* Sr2SeTe (P4/mmm): GGA-PBEsol heat of formation -1.87 eV per atom